## CrNiAs$_2$ (space group Pnnm), (100) facet, As-terminated, with CrNi beneath
r²SCAN results
mean surface excess energy per unit area: 1.52 J/m^2
half the trace of the mean surface stress tensor (tensile positive): 2.0 N/m